Simulation summary

crystal & space group & method & volume [Å³/atom] \\
\hline
ZnCdSn₄O₆ & Pm, #6 & GGA-PBEsol & 17.4 \\
Sc₅Al₃C & P6₃/mcm, #193 & r²SCAN & 19.6 \\
Pd2AuCuSn4 & P-3m1 & r²SCAN & 20.3 \\
InGa₄As₄Sb & Cm, #8 & GGA-PBEsol & 24.9 \\